Computed values

* RuCuNb2 in P4/mmm: r2SCAN meta-GGA (remark: without LO-TO splitting) highest optical phonon frequency at Γ 219 cm⁻¹
* ScInN2 in P3m1: DFT (PBEsol) (remark: without LO-TO splitting) highest optical phonon frequency at Γ 560 cm⁻¹